[r2SCAN+D3(BJ)] trigonal barium silicide (P-3m1), (0001) plane strained biaxially by +0.75%: calculated energy band gap = 0.00 eV [experiment: unstrained BaSi2 (orthorhombic, BaSi2 type, Pnma): band gap = 1.3 eV (300 K, indirect; one of two listed values)]